DFT results

MgO in Fm-3m, Ti on Mg's site next to a vacancy of Mg, charge +1, spin 1/2, about Cs symmetry, nucleus: Mg with 6 O at 2.01 to 2.23 Å, 2.23 Å from the atom with the most spin by PBEsol on HSE06 geometries (remark: HSE06, which gave the structure, may spread the hole too far) -> ²⁵Mg nuclear quadrupole coupling constant 2.45 MHz, spin density integrated over the atom's Voronoi cell 0.005 electrons